First-principles data

crystal & case & functional & remark & result \\
\hline
reaction AlH3(N(CH3)3)* → AlH3* + N(CH3)3* on Al-terminated RuAl(100) precovered with 13.0 F per nm² & cell cross-section 1.07 nm^2 & harmonic transition-state theory on RPBE//rev-vdW-DF2 & the layer rearranges into a higher form than its reference, and a lower one may exist; an adsorbed state may be short-lived; the surface itself rearranges; only an estimate, as no saddle converged; may be too fast, as any rise to the separated fragments isn't counted & lg(k$_{fwd}$/s⁻¹) at 200 °C 0.6; lg(k$_{fwd}$/s⁻¹) at 300 °C 2.8; lg(k$_{fwd}$/s⁻¹) at 400 °C 4.4 \\
reaction Al(dmap)* → Al* + dmap* on Al-terminated NiAl(100) & dmap: 1-dimethylamino-2-propoxide & harmonic transition-state theory on r2SCAN+rVV10//rev-vdW-DF2 & the same calculation in rev-vdW-DF2 missed its lab check on barriers; DFT didn't follow the whole path & lg(k$_{fwd}$/s⁻¹) at 200 °C -0.9; lg(k$_{fwd}$/s⁻¹) at 300 °C 1.5; lg(k$_{fwd}$/s⁻¹) at 400 °C 3.2; lg(k$_{rev}$/s⁻¹) at 300 °C, site-normalised, unit coverages -1.0 \\